First-principles data

At the r2SCAN+rVV10 level, the reaction O-H* + HfCl4 → O-HfCl3* + HCl at a full inhibitor layer of 1,3-dimethylimidazol-2-ylidene (bound by IMe + H* → C5H9N2*; 0.7 per nm²) on amorphous SiO2 with 4.1 OH per nm² (1.45 nm² cell) (remark: one patch of a glass that a learned potential made; the slab has a lower form) shows a Bader net atomic charge of the reacting O at the saddle point of -1.49 e, a Bader net atomic charge of the reacting H at the saddle point of 0.46 e, a Bader net atomic charge of the reacting Hf at the saddle point of 2.60 e and a Bader net atomic charge of the reacting Cl at the saddle point of -0.51 e.